Simulation summary

orthorhombic LiH2N in Fddd, no. 70 was studied in PBE+D3(BJ), where its min. optical phonon freq. at Γ (imag. as negative) equals -85.81 cm-1, its average high-frequency dielectric constant equals 2.813 and its orientationally averaged refractive index in the long-wavelength limit equals 1.677. Mg3CdHg4O8 in Pm was studied in MACE-MPA-0 (machine-learned potential), where its formation energy from the elements equals -1.3 eV atom⁻¹.